Computed values

At the HSE06 level, Co at the Al position in zinc-blende AlP (q = -1, spin state 2S = 3) shows a Co self-force constant (same in all directions) of 9.5 eV/Å².
According to r2SCAN, Co at the Ga position in GaP (q = -1, spin state 2S = 3) has a Co self-force constant (same in all directions) of 10.8 eV/Å².